{"compound": "BN", "space_group": "No. 216", "system": "zirconium on the boron site, q = +1, no scattering by free electrons or holes", "method": "HSE06 (partly with r2SCAN force constants) + T-matrix and Boltzmann transport", "remark": "the same calculation in r2SCAN missed its lab check on dopants that give free carriers; the defect's scattering is probably a little low; from a small supercell, whose images affect the defect strongly", "lattice thermal conductivity at 300 K (1e17 defects/cm³) [W/(m K)]": 898, "lattice thermal conductivity at 300 K (1e18 defects/cm³) [W/(m K)]": 857, "lattice thermal conductivity at 300 K (1e19 defects/cm³) [W/(m K)]": 675, "lattice thermal conductivity at 300 K (1e20 defects/cm³) [W/(m K)]": 288, "lattice thermal conductivity at 300 K (1e21 defects/cm³) [W/(m K)]": 68.4}
{"compound": "PtAl", "space_group": "No. 198", "system": "suspended 0.95 nm diameter [100]-oriented nanowire, 24 atoms/cell, cell formula Al₁₂Pt₁₂", "method": "RPBE on rescaled r2SCAN geometries", "density of states at the Fermi level [states/(eV atom)]": 0.511}